Calculated properties

At the hybrid DFT (HSE06) level, a substitutional vanadium dopant in cubic diamond (carbon) (charge -1, spin 1, about Td symmetry, nucleus: C with 4 C at 1.53 to 1.55 Å, 4.38 Å from the atom with the most spin, mean of 12 alike) shows a carbon-13 contact hyperfine coupling of 0.64 MHz, a ¹³C anisotropic hyperfine parameter b (A∥ = a + 2b) of 0.22 MHz and a N↑ − N↓ in the atom's Voronoi cell of 0.000 electrons.

According to PBEsol on HSE06 geometries, a P atom occupying a C lattice site complexed with a B atom occupying a C lattice site in 4H-silicon carbide (4H polytype, charge +1, spin 1/2, on the quasi-cubic site of C and the quasi-cubic site of C, about C1 symmetry, nucleus: C with 4 Si at 1.88 to 1.90 Å, 3.07 Å from the atom with the most spin) has a carbon-13 contact hyperfine coupling of 12.0 MHz, a ¹³C anisotropic hyperfine parameter b (A∥ = a + 2b) of 6.84 MHz and a N↑ − N↓ in the atom's Voronoi cell of 0.065 electrons.

At the DD-PBE0 on HSE06 geometries level, a Ti atom occupying a Zr lattice site complexed with a C atom occupying an O lattice site in monoclinic zirconium dioxide [P2₁/c, No. 14] (charge -1, spin 1/2, on the O site with 4 Zr at a mean 2.21 Å, about C1 symmetry, nucleus: C with 1 Ti at 1.99 Å and 3 Zr at 2.26 to 2.35 Å, part of the defect and with the most spin) (remark: this charge is never the stable one) shows a carbon-13 contact hyperfine coupling of 32.0 MHz, a ¹³C anisotropic hyperfine parameter b (A∥ = a + 2b) of 56.4 MHz and a N↑ − N↓ in the atom's Voronoi cell of 0.699 electrons.

According to PBEsol on HSE06 geometries, a C atom occupying a N lattice site complexed with a C atom occupying a N lattice site in aluminum nitride (charge +3, spin 1/2, about Cs symmetry, nucleus: C with 1 C at 1.34 Å and 4 Al at 1.93 to 2.30 Å, part of the defect, 1.34 Å from the atom with the most spin) has a carbon-13 contact hyperfine coupling of 4.52 MHz, a ¹³C anisotropic hyperfine parameter b (A∥ = a + 2b) of 26.3 MHz and a N↑ − N↓ in the atom's Voronoi cell of 0.274 electrons.